DFT results

We ran r²SCAN on RbTlBr2 (space group P4/mmm) and found that its band gap Eg neglecting spin-orbit coupling (r2SCAN) is 2.43 eV.